DFT results

With unimolecular rate theory on ωB97M(2)//PBE0-D3(BJ), we obtain for gaseous CH2CCCCH2 (10 Pa in 100 Pa of N2) (remark: the same calculation in ωB97M-V missed its lab check on main-group rates; faster routes may be missing) an upper-limit log10 k_tot (k_tot in s⁻¹), single-step unimolecular dissociation, all channels, 100 °C of -29.5, an upper-limit log10 k_tot (k_tot in s⁻¹), single-step unimolecular dissociation, all channels, 200 °C of -19.6, an upper-limit log10 k_tot (k_tot in s⁻¹), single-step unimolecular dissociation, all channels, 300 °C of -13.1, an upper-limit log10 k_tot (k_tot in s⁻¹), single-step unimolecular dissociation, all channels, 400 °C of -8.6 and a minimum possible temperature for the overall single-step unimolecular decomposition rate to reach 0.01 s⁻¹ of 635 °C.